Calculated properties

We ran DFT-r2SCAN on RbFe3O5 in P-1 and found that its net magnetic moment μ is 0.0 μB/atom.